[HSE06+D3] N (P63/mmc) (remark: doubtful: two programs disagree under rev-vdW-DF2): c = 7.426 Å; vs expt.: a = 4.04, c = 6.6 Å (β, hexagonal, 39 K)